Calculations on Tc on Al's site in wurtzite AlN (P63mc) (charge +2, spin 1, about C3v symmetry, nucleus: N with 4 Al at 1.88 to 1.96 Å, 2.92 Å from the atom with the most spin) with HSE06 hybrid DFT yield a smallest-magnitude principal value of the ¹⁴N hyperfine tensor of -0.37 MHz, a ¹⁴N A-tensor eigenvalue of intermediate magnitude of -0.65 MHz, a principal ¹⁴N hyperfine coupling constant of largest magnitude of -0.65 MHz and a core-polarization contribution to the ¹⁴N isotropic hyperfine coupling constant of 0.15 MHz.
With collision-limit rate theory on PBE0-D3(BJ)//ωB97X-D3(BJ), we obtain for the ligand redistribution YCl3(g) + SiH(CH3)3(g) → YHCl2(g) + SiCl(CH3)3(g) (remark: not checked against measurements; no saddle was found, and the real rate may be far lower) a log10 of an upper bound on the high-pressure-limit rate coefficient in cm³ molecule⁻¹ s⁻¹ at 100 °C of -25.3, a log10 of an upper bound on the high-pressure-limit rate coefficient in cm³ molecule⁻¹ s⁻¹ at 200 °C of -21.7, a log10 of an upper bound on the high-pressure-limit rate coefficient in cm³ molecule⁻¹ s⁻¹ at 300 °C of -19.4 and a log10 of an upper bound on the high-pressure-limit rate coefficient in cm³ molecule⁻¹ s⁻¹ at 400 °C of -17.7.
Calculations on Au 2-atom cluster supported on TiN(111) with a complete F layer occupying the next layer of N sites (unreacted with the surface) with RPBE (remark: the same calculation in r2SCAN+rVV10 missed its lab check; an idealized termination) yield a relative energy of the upright or heaped isomer with respect to the flat-lying isomer of -0.01 eV.
With r2SCAN meta-GGA, we obtain for a C atom occupying an O lattice site (CO) in HfO2 (#29) (4-coordinate O site, mean O–Hf bond length 2.18 Å, spin-only moments 0 μB (charge +6) and 1 μB (charge +5), charge +5 in a higher-lying local minimum) (remark: it has rearranged away from the named sites; one charge is never the lowest (negative U); an unsure charge correction; a lower structure may be missing; such barriers missed their lab check, and real ones can be far lower) a height of the crossing point above the initial-state minimum in the configuration coordinate diagram, hole capture at q = +5 of 1.03 eV.